Simulation summary

Within B3LYP-D4/C-PCM, the intermediate in the aqueous cleavage of the Si-O bond of Si(OH)F2-OH by water (3 further explicit waters, in pure water, associative path; at this point: adduct) is found to have a r(Si–O_leaving) of 1.655 Å.

the second transition state for cleavage of the Si–O bond in the SiO₂ cluster model Si(OH)₃-OSiH₃ by HF₂⁻ in water (no further explicit waters, etchant at 1 mol/L, associative path; at this point: Si-O breaks and H transfer) was studied in B3LYP-D4/C-PCM, where its r(Si–O_leaving) equals 2.163 Å and its imaginary-mode frequency ν_i (magnitude) equals 197 cm-1.

the second transition state in the aqueous cleavage of the Si-O bond of Si(OSiH3)2(OH)-OSiH3 (a cluster model of SiO2) by water (helped by acetic acid) (3 further explicit waters, etchant at 1 mol/L, associative path; at this point: Si-O breaks and 2 H transfers) was studied in B3LYP-D4/C-PCM, where its r(Si–O_leaving) equals 1.926 Å and its imaginary-mode frequency ν_i (magnitude) equals 356 cm-1.

Within B3LYP-D4/C-PCM, the second transition state in the aqueous cleavage of the Si-O bond of SiH(OH)2-OSiH3 (a cluster model of hydrogen silsesquioxane) by HF (3 further explicit waters, etchant at 1 mol/L, associative path; at this point: H transfer) is found to have a r(Si–O_leaving) of 1.845 Å and an imaginary-mode frequency ν_i (magnitude) of 430 cm-1.

Within B3LYP-D4/C-PCM, the first intermediate in the aqueous cleavage of the Si-O bond of Si(OH)3-OCH3 (a cluster model of deposited SiO2) by HF (3 further explicit waters, etchant at 1 mol/L, associative path; at this point: adduct) is found to have a r(Si–O_leaving) of 1.686 Å, a length of the new Si-F bond of 1.729 Å and a ∠(new bond, bond to LG) of 93 deg.

Within B3LYP-D4/C-PCM, the second intermediate in the aqueous cleavage of the Si-O bond of Si(OH)2F-OSi(OH)3 (a cluster model of SiO2) by HF with H3PO4 (3 further explicit waters, etchant at 1 mol/L, its parts already together, associative path; at this point: adduct) is found to have a r(Si–O_leaving) of 1.863 Å.

the third intermediate in the aqueous cleavage of the Si-O bond of Si(OSiH3)2(NH2)-OSiH3 (a cluster model of silicon oxynitride) by H3PO4 (3 further explicit waters, etchant at 1 mol/L, associative path; at this point: adduct) was studied in B3LYP-D4/C-PCM, where its r(Si–O_leaving) equals 1.709 Å.

Within B3LYP-D4/C-PCM, the second transition state in the aqueous cleavage of the Si-O bond of Si(OSiH3)2(CH3)-OSiH3 (a cluster model of a low-k organosilicate) by water (3 further explicit waters, in pure water, associative path; at this point: H transfer) is found to have a r(Si–O_leaving) of 1.801 Å and an imaginary-mode frequency ν_i (magnitude) of 505 cm-1.

the second intermediate in the aqueous cleavage of the Si-O bond of Si(OH)2-O in the ring Si(OH)2O(Si(OH)2O) (a cluster model of strained SiO2) by water (helped by H3PO4) (3 further explicit waters, etchant at 1 mol/L, associative path; at this point: adduct) was studied in B3LYP-D4/C-PCM, where its r(Si–O_leaving) equals 1.735 Å.

Within B3LYP-D4/C-PCM, the reaction intermediate for cleavage of the Si–O bond in Si(OH)₃-OSiH₃ (SiO₂ cluster model) by H₂SO₄ in aqueous solution (3 further explicit waters, etchant at 1 mol/L, its parts already together, associative path; at this point: adduct) is found to have a r(Si–O_leaving) of 1.905 Å.

the third intermediate in the aqueous cleavage of the Si-O bond of Si(NHSiH3)(OSiH3)(OH)-OSiH3 (a cluster model of silicon oxynitride) by water (helped by H3PO4) (3 further explicit waters, etchant at 1 mol/L, associative path; at this point: adduct) was studied in B3LYP-D4/C-PCM, where its r(Si–O_leaving) equals 1.974 Å.

Within B3LYP-D4/C-PCM, the second intermediate in the aqueous cleavage of the Si-O bond of Si(OH)2-O in the ring Si(OH)2O(Si(OH)2O) (a cluster model of strained SiO2) by HF with H3O⁺ (3 further explicit waters, etchant at 1 mol/L, its parts already together, associative path; at this point: adduct) is found to have a r(Si–O_leaving) of 1.829 Å, a length of the new Si-F bond of 1.664 Å and a ∠(new bond, bond to LG) of 167 deg.

the first transition state in the aqueous cleavage of the Si-O bond of Si(OH)3-OB(OH)3⁻ (a cluster model of borosilicate glass) by F⁻ (3 further explicit waters, etchant at 1 mol/L, associative path; at this point: Si-F forms) was studied in B3LYP-D4/C-PCM (remark: continuum solvation is poor at so high a charge), where its r(Si–O_leaving) equals 1.616 Å, its imaginary-mode frequency ν_i (magnitude) equals 161 cm-1, its internuclear distance of the nascent Si–F bond equals 2.102 Å and its bond angle between the attacking and departing groups equals 87 deg.

Within B3LYP-D4/C-PCM, the first transition state (TS1) along the pathway by which H₃PO₄ breaks the Si–O bond of Si(OSiH₃)(OH)₂-OSiH₃ (a cluster representing SiO₂) in water (3 further explicit waters, etchant at 1 mol/L, associative path; at this point: Si-O forms and H transfer) is found to have a r(Si–O_leaving) of 1.631 Å, an imaginary-mode frequency ν_i (magnitude) of 109 cm-1, an internuclear distance of the nascent Si–O bond of 2.264 Å and a bond angle between the attacking and departing groups of 80 deg.

Within B3LYP-D4/C-PCM, the second intermediate in the aqueous cleavage of the Si-O bond of Si(OSiH3)2(OH)-OSiH3 (a cluster model of SiO2) by two HF (3 further explicit waters, etchant at 1 mol/L, its parts already together, associative path; at this point: adduct) is found to have a r(Si–O_leaving) of 2.014 Å, a length of the new Si-F bond of 1.667 Å and a ∠(new bond, bond to LG) of 178 deg.

Within B3LYP-D4/C-PCM, the first transition state in the aqueous cleavage of the Si-O bond of Si(CH2SiH3)(OH)2-OSiH3 (a cluster model of a low-k film or a silane's monolayer) by HF2⁻ (3 further explicit waters, etchant at 1 mol/L, associative path; at this point: Si-F forms and H transfer) is found to have a r(Si–O_leaving) of 1.644 Å, an imaginary-mode frequency ν_i (magnitude) of 136 cm-1, an internuclear distance of the nascent Si–F bond of 2.350 Å and a bond angle between the attacking and departing groups of 80 deg.